DFT results

| Compound | Case | Functional | Remark | ¹⁷O C_Q [MHz] |
|---|---|---|---|---|
| amorphous InGaZnO4 (cooled at 3 K/ps) | O atom (bonded to 1 In and 2 Ga; 2.91 Å from the defect) at interstitial H (charge -1; as a hydroxyl; nearest metals Ga at 2.3 Å, Ga at 2.5 Å, In at 2.7 Å, In at 2.9 Å and Ga at 2.9 Å) | LAK on r2SCAN geometries | such values missed their lab check; a learned potential made the glass; it may ionize in a larger cell; metals trap two of the electrons, and in HSE06 such forms are almost never as stable as charge +1; includes a lasting rearrangement of the glass | 5.42 |